Within r2SCAN+rVV10, 1T-ZrS2 in P-3m1 is found to have a density of 3.76 g/cm³ and a cohesive energy of 5.84 eV/atom. As measured, it has a density of 3.82 g/cm³ (pycnometry) and a cohesive energy of 5.98 eV per atom (heats of formation). Within DFT-PBE, La2Ag in I4/mmm is found to have a density of 6.89 g/cm³, an energy above competing phases of 23 meV/atom, a cohesive energy of 3.82 eV/atom and a states at Fermi level of 1.40 per eV per atom. Within r2SCAN+rVV10, Ra3BiBO3 in R3m is found to have a density of 7.38 g/cm³, an energy above competing phases of 37 meV/atom and a cohesive energy of 5.17 eV/atom. Within r2SCAN+rVV10, GdIBrCl in Cmc21 is found to have a density of 5.50 g/cm³, an energy above competing phases of 26 meV/atom and a cohesive energy of 4.24 eV/atom. PdTl in Pm-3m was studied in DFT-r2SCAN, where its density equals 13.54 g/cm³, its cohesive energy equals 3.24 eV/atom and its states at Fermi level equals 0.30 per eV per atom. Within DFT-r2SCAN, CrAsP in C2/m is found to have a density of 6.20 g/cm³, an energy above competing phases of 182 meV/atom, a cohesive energy of 3.45 eV/atom and a states at Fermi level of 0.28 per eV per atom. Li2RuGe in F-43m was studied in DFT-r2SCAN, where its density equals 6.07 g/cm³, its energy above competing phases equals 56 meV/atom, its cohesive energy equals 3.60 eV/atom and its states at Fermi level equals 0.38 per eV per atom. ZnSnAs2P12 in Pnma was studied in DFT-r2SCAN, where its density equals 3.37 g/cm³, its energy above competing phases equals 13 meV/atom and its cohesive energy equals 3.27 eV/atom. Within r2SCAN+rVV10, half-Heusler LuPdSb in F-43m is found to have a density of 9.95 g/cm³, an energy above competing phases of -157 meV/atom and a cohesive energy of 5.11 eV/atom. Within DFT-r2SCAN, α-PbO2-type MgF2 is found to have a density of 3.22 g/cm³, an energy above competing phases of 7 meV/atom and a cohesive energy of 4.98 eV/atom. Experimentally, MgF2 (P42/mnm) has a density of 3.18 g/cm³ (Irtran 1) and a cohesive energy of 4.91 eV per atom (heats of formation). LaBi in Fm-3m was studied in r2SCAN+rVV10, where its density equals 7.94 g/cm³, its energy above competing phases equals -253 meV/atom, its cohesive energy equals 4.69 eV/atom and its states at Fermi level equals 0.08 per eV per atom. Within DFT-r2SCAN, Ir2Pt3Ga in C2/m is found to have a density of 19.47 g/cm³, a cohesive energy of 5.79 eV/atom and a states at Fermi level of 0.822 per eV per atom. TeOBr2 in P21/m was studied in r2SCAN+D4, where its density equals 4.84 g/cm³. Within DFT-r2SCAN, RbNaAg2H4 in I-4 is found to have a density of 4.46 g/cm³ and a cohesive energy of 2.17 eV/atom. CaSc2Se4 in Pnma was studied in r2SCAN+rVV10, where its density equals 4.50 g/cm³, its energy above competing phases equals 7 meV/atom and its cohesive energy equals 5.14 eV/atom. Within DFT-r2SCAN, Ba2LaNbO6 in R-3 is found to have a density of 6.18 g/cm³, an energy above competing phases of -16 meV/atom and a cohesive energy of 6.43 eV/atom. Yb in Fm-3m was studied in r2SCAN+rVV10, where its density equals 8.45 g/cm³, its cohesive energy equals 2.24 eV/atom and its states at Fermi level equals 0.702 per eV per atom. Experiment gives Yb (fcc, Fm-3m) a density of 6.966 g/cm³ (293 K, X-ray) and a cohesive energy of 152.3 kJ/mol, or 1.578 eV per atom (sublimation enthalpy at 298 K). Within DFT-r2SCAN, ErRh3B2 in P6/mmm is found to have a density of 10.63 g/cm³, an energy above competing phases of -2 meV/atom and a states at Fermi level of 0.37 per eV per atom. Within r2SCAN+rVV10, NbIO6 in R-3 is found to have a density of 5.42 g/cm³, an energy above competing phases of 30 meV/atom and a cohesive energy of 4.55 eV/atom. Nb2VSiN in Cmcm was studied in DFT-r2SCAN, where its density equals 6.97 g/cm³, its energy above competing phases equals 87 meV/atom, its cohesive energy equals 6.28 eV/atom and its states at Fermi level equals 0.58 per eV per atom. Li4Mg5O7 in P-3m1 was studied in DFT-r2SCAN, where its density equals 3.11 g/cm³, its energy above competing phases equals 24 meV/atom and its cohesive energy equals 4.75 eV/atom. Within DFT-r2SCAN, Ba2NiP in Cmcm is found to have a density of 5.81 g/cm³, a cohesive energy of 3.62 eV/atom and a states at Fermi level of 0.44 per eV per atom. Within DFT-r2SCAN, MgSeO3 in Pnma is found to have a density of 4.42 g/cm³, an energy above competing phases of 37 meV/atom and a cohesive energy of 4.31 eV/atom. Within DFT-r2SCAN, Laves phase Mg2Cu3Si is found to have a density of 5.31 g/cm³, an energy above competing phases of -79 meV/atom, a cohesive energy of 3.54 eV/atom and a states at Fermi level of 0.22 per eV per atom.